Crystal, Symmetry, Theory, Result
Cu6ZnGe, P-6m2, r2SCAN, imaginary part of the dielectric constant due to interband transitions at 0.5 eV 83; imaginary part of the dielectric constant due to interband transitions at 0.75 eV 84; imaginary part of the dielectric constant due to interband transitions at 1 eV 44; imaginary part of the dielectric constant due to interband transitions at 1.25 eV 20; imaginary part of the dielectric constant due to interband transitions at 1.5 eV 11; imaginary part of the dielectric constant due to interband transitions at 2 eV 9.2
Y₄Sb₂PS, P2/m, r2SCAN+rVV10, imaginary part of the dielectric constant due to interband transitions at 0.5 eV 1.5; imaginary part of the dielectric constant due to interband transitions at 0.75 eV 0.54; imaginary part of the dielectric constant due to interband transitions at 1 eV 3.2; imaginary part of the dielectric constant due to interband transitions at 1.25 eV 5.1; imaginary part of the dielectric constant due to interband transitions at 1.5 eV 6.6; imaginary part of the dielectric constant due to interband transitions at 2 eV 8.0
intermetallic Sr₂Mg₂Pd, C2/c, r2SCAN, imaginary part of the dielectric constant due to interband transitions at 0.5 eV 86; imaginary part of the dielectric constant due to interband transitions at 0.75 eV 53; imaginary part of the dielectric constant due to interband transitions at 1 eV 33; imaginary part of the dielectric constant due to interband transitions at 1.25 eV 22; imaginary part of the dielectric constant due to interband transitions at 1.5 eV 15; imaginary part of the dielectric constant due to interband transitions at 2 eV 8.1
intermetallic Pt₂AgAu, R-3m, r2SCAN, imaginary part of the dielectric constant due to interband transitions at 0.5 eV 40; imaginary part of the dielectric constant due to interband transitions at 0.75 eV 43; imaginary part of the dielectric constant due to interband transitions at 1 eV 33; imaginary part of the dielectric constant due to interband transitions at 1.25 eV 24; imaginary part of the dielectric constant due to interband transitions at 1.5 eV 20; imaginary part of the dielectric constant due to interband transitions at 2 eV 16
intermetallic NiGa₃, Pnma, r2SCAN, imaginary part of the dielectric constant due to interband transitions at 0.5 eV 55; imaginary part of the dielectric constant due to interband transitions at 0.75 eV 38; imaginary part of the dielectric constant due to interband transitions at 1 eV 36; imaginary part of the dielectric constant due to interband transitions at 1.25 eV 38; imaginary part of the dielectric constant due to interband transitions at 1.5 eV 37; imaginary part of the dielectric constant due to interband transitions at 2 eV 31
intermetallic BaMg₃Sn₂, C2/m, r2SCAN, imaginary part of the dielectric constant due to interband transitions at 0.5 eV 21; imaginary part of the dielectric constant due to interband transitions at 0.75 eV 19; imaginary part of the dielectric constant due to interband transitions at 1 eV 18; imaginary part of the dielectric constant due to interband transitions at 1.25 eV 17; imaginary part of the dielectric constant due to interband transitions at 1.5 eV 21; imaginary part of the dielectric constant due to interband transitions at 2 eV 26
niobium gallium carbide Nb₄GaC₂, Cmcm, r2SCAN, imaginary part of the dielectric constant due to interband transitions at 3 eV 15; imaginary part of the dielectric constant due to interband transitions at 5 eV 11
intermetallic Ca₆GaSn₂, P-62m, r2SCAN, imaginary part of the dielectric constant due to interband transitions at 3 eV 6.4; imaginary part of the dielectric constant due to interband transitions at 5 eV 5.3
Zr4N, Cmce, r2SCAN, imaginary part of the dielectric constant due to interband transitions at 3 eV 12; imaginary part of the dielectric constant due to interband transitions at 5 eV 7.4
Mn3Co4As, I4/mmm, r2SCAN, imaginary part of the dielectric constant due to interband transitions at 0.5 eV 69; imaginary part of the dielectric constant due to interband transitions at 0.75 eV 32; imaginary part of the dielectric constant due to interband transitions at 1 eV 21; imaginary part of the dielectric constant due to interband transitions at 1.25 eV 15; imaginary part of the dielectric constant due to interband transitions at 1.5 eV 12; imaginary part of the dielectric constant due to interband transitions at 2 eV 12
BaPt2SnSb, P21/m, r2SCAN, imaginary part of the dielectric constant due to interband transitions at 3 eV 8.2; imaginary part of the dielectric constant due to interband transitions at 5 eV 7.6
Sc4PdInAl2, R-3m, r2SCAN, imaginary part of the dielectric constant due to interband transitions at 3 eV 13; imaginary part of the dielectric constant due to interband transitions at 5 eV 9.1